Computed values

At the r²SCAN+rVV10 level, the reaction [C2H3O2]* + Ru(dmbd)(CO)3 → [C2H3O2]Ru(dmbd)(CO)2* + CO (Ru(dmbd)(CO)3 = tricarbonyl(2,3-dimethylbutadiene)ruthenium) at a full inhibitor layer of acetic acid (bound by AcOH → C2H3O2* + ½ H2; 7.6 per nm²) on Ru(0001) (clean surface) (1.57 nm² supercell) (remark: not checked against measurements) shows an adsorbed-product state energy with respect to the isolated reactants of 1.77 eV and a reaction energy including product desorption, relative to the separated reactants of 1.80 eV.

At the optB88-vdW//r²SCAN+rVV10 level, the reaction Ru(EtCp)2 → C14H17Ru* + H* (by C-H scission; Ru(EtCp)2 = bis(ethylcyclopentadienyl)ruthenium) on Mo(110) (clean surface) (1.12 nm² supercell) (remark: not checked against measurements) shows an E(adsorbed products) − E(separated reactants), with the surface annealed of -3.70 eV.